Calculated properties

Within PBEsol0, ScAgCdP2 [P3m1] is found to have a calculated VBM–CBM gap of 1.65 eV.
Ta3Te [Pm-3n] was studied in hybrid DFT (HSE06), where its calculated VBM–CBM gap equals 0.00 eV.
D019 Ti3Sn [P6_3/mmc] was studied in DFT (r2SCAN), where its calculated VBM–CBM gap equals 0.00 eV.
Within r²SCAN+rVV10, delta-Pd2Al3 [P-3m1] is found to have a calculated VBM–CBM gap of 0.00 eV.